a Si dangling bond (backed by three Si) near the interface of HfO2 on Si(001), 0.6 Å into the Si from interface 1, the upper (001) face of Si against HfO2, total charge 0, reaction: Si• + HCl → Si-Cl + H
functional: HISS
remark: one path at one site in one model; the bonds that change differ from those named; the released atom ends up bonded, not free; not checked against measurements
energy of the initial state with respect to the neutral dangling bond plus free HCl: 1.37 eV
transition-state energy relative to the isolated neutral dangling bond and gas-phase HCl: 1.49 eV
energy change from the isolated neutral dangling bond and gaseous HCl to the final state: -0.21 eV